Within PBEsol+DMFT at 600 K with a fixed double counting, paramagnetic, the V-W-Fe-Ga compound V3WFe8Ga4 (Pm-3m) (double counting: fixed, bands: pbesol, kelvin: 600) is found to have a paramagnetic DMFT band gap of 0.0 eV, a mass enhancement m*/m from DFT+DMFT of 1.70, an electronic specific heat coefficient γ per formula unit from dynamical mean-field theory of 52.6 mJ/(mol K²), a largest dynamically screened local magnetic moment along a single axis in the paramagnetic phase (DMFT) of 0.38 Bohr magnetons and a largest unscreened (instantaneous) local moment along one axis within DMFT of 1.79 Bohr magnetons.

LuCr2Ga4 (I4/mmm) was studied in r2SCAN meta-GGA, where its net magnetization equals 0.0 μB/atom.

CaIr3 (P3m1) was studied in r2SCAN meta-GGA, where its density ρ equals 14.77 g cm⁻³, its energy relative to the most stable decomposition products equals 171 meV atom⁻¹, its atomisation energy per atom equals 6.10 eV per atom and its total DOS at the Fermi energy equals 0.83 per eV per atom.

Within HSE06 hybrid DFT, Mn2SiO4 (Pnma) is found to have a calculated energy band gap of 3.8 eV.

Within DFT (PBEsol), FeMo4S8 (iron molybdenum sulfide) (P3m1) is found to have a net magnetization of 0.0 μB/atom.

The (100) face of MnS2 (manganese sulfide) (Pnnm) was studied in r2SCAN+rVV10, where its electron work function equals 6.4 eV.

Mn2CN (P-4m2) was studied in r2SCAN meta-GGA, where its ΔHf equals 0.0 eV per atom.

Within r2SCAN meta-GGA, BaSc2Sn3 (P-1) (remark: the magnetic order is undecided) is found to have a maximum on-site magnetic moment of 0.11 Bohr magnetons, a saturation magnetization of 0.01 T, an absolute spin polarisation at the Fermi level of 55 % and an energy advantage of parallel spin alignment over the best alternative arrangement of 4 meV per magnetic atom.

Within r2SCAN+U+rVV10, trirutile-type Li2MoF6 is found to have a calculated energy band gap of 1.8 eV.

Ca2MgMn2O2N2 (I4/mmm) was studied in r2SCANh, where its r²SCANh bandgap Eg equals 1.88 eV and its difference between the direct and fundamental band gaps (r2SCANh) equals 0.17 eV.

Within r2SCAN meta-GGA, CaRuInGe2 (calcium ruthenium indium germanide) (P4/nmm) (no spin) is found to have a V/N of 21 Å^3/atom.

Within r2SCAN meta-GGA, Ba6Zn4N3 (barium zinc nitride) (P-3) (no spin) is found to have a density ρ of 5.14 g cm⁻³, an atomisation energy per atom of 2.93 eV per atom and a total DOS at the Fermi energy of 0.364 per eV per atom.

The (100) surface of MnGa (Pmma) was studied in r2SCAN meta-GGA, where its surface energy σ equals 1.0 J m-2.

Within r2SCAN+rVV10, Rb2CuPd2S4 (Fmmm) is found to have a net magnetization of 0.0 μB/atom.

Within DFT (PBEsol), Co2Pt8Be7Ga3 (Pmmm) is found to have a mean linear thermal expansion coefficient at 300 K (full QHA, PBEsol) of 10.7 ×10⁻⁶ K⁻¹, a degree of cancellation of the positive part of the thermal expansion by negative-γ phonon modes at 300 K with the PBEsol functional of 1 %, a lowest linear CTE in any direction at 300 K (PBEsol) of 5.4 ×10⁻⁶ K⁻¹ and a largest principal CTE at 300 K from PBEsol of 18.6 ×10⁻⁶ K⁻¹.

Within r2SCAN+U+rVV10, VWO5 (vanadium tungsten oxide) (P4/n) is found to have a ΔHf of -2.3 eV per atom.